Calculated properties

Q: What does HSE06 hybrid DFT give for NaCaAlTeO6 [R3]?
A: The net moment is 0.00 μB/atom.